Simulation summary

Nb2CuAl3 (R-3m) / MACE-MPA-0 (machine-learned potential) / minimum optical phonon frequency ω_min at the Γ point (imaginary modes negative): 100.2 cm^-1